r2SCAN predicts that Si2Ge3C (space group Imm2) has a polycrystalline shear wave velocity of 4.199 km s⁻¹ and an elastic-constant Debye temperature T_D of 527.7 K.
LDA gives B4PAsSb2 (space group Pmm2) a polycrystalline shear wave velocity of 4.544 km s⁻¹ and an elastic-constant Debye temperature T_D of 606.5 K.
r2SCAN predicts that Ba2PtCu (space group Amm2) has a polycrystalline shear wave velocity of 1.422 km s⁻¹ and an elastic-constant Debye temperature T_D of 150.8 K.
PBEsol predicts that ZnYGaSe2STe (space group P1) has a polycrystalline shear wave velocity of 1.995 km s⁻¹ and an elastic-constant Debye temperature T_D of 223.4 K.
PBEsol gives Mn6ZnGaSn4 (space group P6/mmm) a polycrystalline shear wave velocity of 2.724 km s⁻¹ and an elastic-constant Debye temperature T_D of 347.8 K.
HSE06 predicts that Ta2AlSn3 (space group Fmm2) has a polycrystalline shear wave velocity of 2.439 km s⁻¹ and an elastic-constant Debye temperature T_D of 288.4 K.
PBEsol gives NiAl (space group Pmmn) a polycrystalline shear wave velocity of 3.108 km s⁻¹ and an elastic-constant Debye temperature T_D of 451.3 K.
PET-OMat-S (machine-learned potential) predicts that Cs2KRbPt2C4 (space group Cm) has a polycrystalline shear wave velocity of 1.781 km s⁻¹ and an elastic-constant Debye temperature T_D of 195.0 K.